{"formula": "Al3Nb", "sg": "#139", "case": "D0₂₂, ideal tension in [001], relaxed transverse and shear stresses", "xc": "DFT (r2SCAN)", "spacing of the Al-Al neighbours stretched most by the load at 0% strain in tension [angstrom]": 2.875, "spacing of the Al-Al neighbours stretched most by the load at 1% strain in tension [angstrom]": 2.889, "spacing of the Al-Al neighbours stretched most by the load at 2.5% strain in tension [angstrom]": 2.911, "spacing of the Al-Al neighbours stretched most by the load at 5% strain in tension [angstrom]": 2.949, "spacing of the Al-Al neighbours stretched most by the load at 7.5% strain in tension [angstrom]": 2.987, "spacing of the Al-Al neighbours stretched most by the load at 10% strain in tension [angstrom]": 3.027}